(101̄0) In₅AlAs₆ surface (P31m), film 19.1 angstroms in thickness by N12-SX -> ionization energy 5.12 eV